Calculated properties

At the DFT-PBE level, the (001) surface of CrB-type CaSi in Cmcm (5.8 Å film) shows a mean nearest-neighbour (NN) spacing of 2.745 Å, a slab thickness between the outermost nuclei of 4.173 Å and a separation of the closest pair of atoms of 2.375 Å.
According to SevenNet-l3i5 (machine-learned potential), a neutral O vacancy (site 2 of 3) in LuGaO3 in C2/m (30-atom cell, from the pure elements) has a ΔE<sub>f</sub> of 5.5 eV.
According to DFT-PBE, a neutral Bi vacancy (site 1 of 2) in a sheet of Bi2InSbTe6 (20-atom cell) (remark: doubtful: the moment doesn't fit the electron count, so bands are partly filled on this k-mesh) has a computed width of the largest electronic gap close to E<sub>F</sub> of 0.384 eV and a computed E<sub>gap</sub> (HOMO-LUMO) of 0.000 eV.
According to DFT (r2SCAN), Hf3CoNiSi3 in Cmc21 has a mass density of 10.20 g/cc, a mean nearest-neighbour (NN) spacing of 2.434 Å, an a-axis length of 3.807 Å, a lattice parameter b of 9.883 Å, a c of 12.76 Å and a mean nearest-neighbour (NN) distance of cobalt for a coordination number of 4 of 2.303 Å.
According to DFT-PBE, ordered Na<sub>0.5</sub>Li<sub>0.5</sub>NO<sub>3</sub> in No. 148 has a transverse wave speed c<sub>T</sub> in a polycrystalline solid of 2.792 km/s and a Debye temperature Θ<sub>D</sub> from the average sound velocity of 410.6 K.
At the HSE06@PBE level, the (010) facet of β-NaFeO2-type MgSiN<sub>2</sub> (film 16.2 angstroms in thickness) shows an electron affinity χ of 2.1 eV.
At the DFT-PBEsol level, the (100) facet of KAgSb<sub>2</sub>S<sub>4</sub> in No. 5 (film 6.8 angstroms in thickness) shows a computed E<sub>g</sub>^dir of 1.546 eV.
At the DFT-PBE level, a neutral Al monovacancy in MgInAlO<sub>4</sub> in No. 160 (calculated in a cell of 28 atoms) shows a net spin magnetisation per cell of 3 μB and a maximum site-projected spin moment of 0.506 μB.
At the DFT (LDA) level, a Sb dopant on a Ge site (next to 4 Ge) in ordered Sn<sub>0.25</sub>Ge<sub>0.75</sub> in No. 156 (1/27 substitution) (remark: doubtful: it includes the strain energy of another functional's geometry) shows a substitution energy E<sub>sub</sub> of 0.5 eV.
According to DFT (LDA), the (11-20) surface of IrCu in P-6m2 (8.0 Å film) has a workfunction of 4.9 eV.
According to DFT-PBEsol, a neutral Ta-on-W antisite in YTaW4 in F-43m (24-atom cell, from the pure elements) has a ΔE<sub>f</sub> of 0.1 eV.
At the MACE-MPA-0 (machine-learned potential) level, LaScTaNbO<sub>8</sub> in No. 82 shows a formation enthalpy of -3.2 eV/atom.
At the r2SCAN+D3(BJ) level, a 2D form of LuOBiS<sub>2</sub> in No. 129 (1 layer thick) shows an electron affinity χ of 3.9 eV.
At the DFT-PBEsol level, Hf substituting for Ta in TaWN2 in Pmm2 (1 in 8) shows an electronic DOS in a window of about ±0.4 eV centered on the Fermi energy of 0.363 states/eV per atom.
According to DFT (LDA), YAlSc<sub>4</sub>In<sub>2</sub>N<sub>8</sub> in No. 12 has a volume per atom of 11 Å3/atom.
According to DFT (LDA), CrB<sub>4</sub> in No. 71 has an electronic DOS in a window of about ±0.2 eV centered on the Fermi energy of 0.098 states/eV per atom.
According to SevenNet-0 (machine-learned potential), the (110) surface of Li2AuGa in F-43m (6.5 Å film) has a specific surface energy of 0.6 J m-2.
According to DFT (LDA), a Cl dopant on a Se site (site 3 of 4) in TiSnSe<sub>4</sub> in No. 156 (1/16 substitution) (remark: doubtful: it includes the strain energy of another functional's geometry) has a substitution energy E<sub>sub</sub> of -1.2 eV.
According to GLLB-SC, the (110) surface of zinc-blende SiGe in F-43m (9.8 Å film, hydrogen-capped) has a computed VBM–CBM gap of 1.7 eV. In experiments on Si0.5Ge0.5 (alloy, amorphous), the optical gap is 1.45 eV (film, hydrogenated a-Si,Ge:H, about 50 at.% Ge, glow discharge, Tauc plot).
According to DFT (LDA), the (10-10) facet of AgLiCl<sub>2</sub> in No. 166 (film 5.4 angstroms in thickness) (remark: doubtful: it includes the strain energy of another functional's geometry) has a specific surface energy of 0.3 J m-2.
According to DFT (r2SCAN), the (11-20) facet of BaGa<sub>4</sub>Sn in No. 156 (film 7.1 angstroms in thickness) (remark: doubtful: it includes the strain energy of another functional's geometry) has a specific surface energy of 0.4 J m-2.
At the DFT-PBE level, MoCr<sub>2</sub>Si<sub>6</sub> in No. 21 shows a volume per atom of 13 Å3/atom.
At the DFT-PBE level, CuPt-ordered InP<sub>0.5</sub>As<sub>0.5</sub> in No. 160 (remark: doubtful: it includes the strain energy of another functional's geometry) shows a formation enthalpy of -0.2 eV/atom.
According to HSE06@PBE, the (001) surface of CaWO4 in I41/a (5.8 Å film) has an ionization energy of 8.8 eV.
At the DFT-PBEsol level, K4Mg4Sb3As in I4mm shows a transverse wave speed c<sub>T</sub> in a polycrystalline solid of 2.245 km/s and a Debye temperature Θ<sub>D</sub> from the average sound velocity of 237.9 K.
At the PBE0@PBE level, Na<sub>4</sub>ZrCO<sub>6</sub> in No. 5 shows a computed E<sub>g</sub>^dir of 5.927 eV.
At the AM05 level, TiSnO4 in I-4m2 shows a computed VBM–CBM gap of 2.3 eV.
At the DFT-PBE level, the (0001) facet of InCu<sub>3</sub>O<sub>2</sub> in No. 166 (film 6.5 angstroms in thickness) shows a mean nearest-neighbour (NN) spacing of 1.939 Å, a slab thickness between the outermost nuclei of 4.050 Å and a separation of the closest pair of atoms of 1.842 Å.
According to LAK, a Cl dopant on an O site (next to 3 Sc) in InScCdO<sub>4</sub> in No. 160 (1/16 substitution) has a computed width of the largest electronic gap close to E<sub>F</sub> of 1.758 eV and a computed E<sub>gap</sub> (HOMO-LUMO) of 0.000 eV.
According to rev-vdW-DF2, a sheet of GeC in P63/mmc (2 layers) has an ionization energy of 5.1 eV.
According to DFT (r2SCAN), the (001) facet of alpha-cristobalite GeO<sub>2</sub> (film 9.0 angstroms in thickness) has a mean nearest-neighbour (NN) spacing of 1.718 Å, a slab thickness between the outermost nuclei of 8.200 Å and a separation of the closest pair of atoms of 1.628 Å.
According to TPSS, a (001)-cut slab of TiO<sub>2</sub> (thickness ≈ 9 Å, S substituted for the outermost O) has an ionization energy of 7.3 eV.